Calculated properties

Ba4Zr3PbO12 (No. 229)
functional: LDA
calculated bandgap: 2.5 eV

InGaAl2P4 (P-4m2)
functional: PBE0@PBE
calculated bandgap: 2.9 eV